Calculated properties

## a-InGaZnO4 model prepared by cooling at 3 K/ps, O atom (bonded to 1 Ga and 2 Zn; 2.53 Å from the defect) at an O vacancy (charge +2; the missing O was bonded to 1 In and 2 Ga; nearest metals Ga at 2.4 Å, Zn at 2.7 Å, Ga at 2.7 Å, In at 2.8 Å and Zn at 2.8 Å)
HSE06 on r2SCAN geometries results
remark: such values missed their lab check; a learned potential made the glass
electric quadrupole coupling constant C_Q of the O-17 nucleus: 4.74 MHz